Calculated properties

| Formula | Space group | Method | Density of states within about 0.4 eV of the Fermi level [states/eV per atom] | Largest spin moment on one atom [μB] |
|---|---|---|---|---|
| intermetallic MnFeNi | I4mm | r2SCAN meta-GGA | 0.649 | 3.261 |